First-principles data

Compound & Case & Method & Remark & Result \\
\hline
a regular Ga-O bond near the interface of amorphous HfO2 on amorphous InGa3Zn2O8 & 2.2 Å into the amorphous InGa3Zn2O8 from interface 1, total charge 0, reaction: Ga-O + NH3 → Ga-NH2 + H-O & RPBE & one path at one site in one model; not checked against measurements & E$_{IS}$ − E(site⁰) − E(NH$_{3}$, gas) 1.62 eV \\
unbroken, regular In-O bond in the vicinity of the a-SiO$_{2}$-on-a-InGaZnO$_{4}$ interface (model no. 2) & 0.4 Å into the amorphous SiO2 from interface 1, total charge 0, reaction: In-O + NH3 → In-NH2 + H-O & r²SCAN & one path at one site in one model; the bonds that change differ from those named; may include a change elsewhere in the stack; not checked against measurements & E$_{IS}$ − E(site⁰) − E(NH$_{3}$, gas) -0.58 eV; transition-state energy, E$_{TS}$, with the bare neutral site and NH$_{3}$ in the gas phase as the energy zero 2.56 eV; final-state energy relative to the isolated neutral site and gas-phase NH$_{3}$ 2.17 eV \\
an O vacancy near the interface of SiO2 on Si(001) (model 2) & 1.4 Å into the Si from interface 1, total charge 0, reaction: Si-Si + NH3 → Si-NH2 + H-Si & r2SCAN+rVV10 & one path at one site in one model; the bonds that change differ from those named; may include a change elsewhere in the stack; not checked against measurements & E$_{IS}$ − E(site⁰) − E(NH$_{3}$, gas) -0.36 eV; transition-state energy, E$_{TS}$, with the bare neutral site and NH$_{3}$ in the gas phase as the energy zero 0.80 eV; final-state energy relative to the isolated neutral site and gas-phase NH$_{3}$ -0.01 eV \\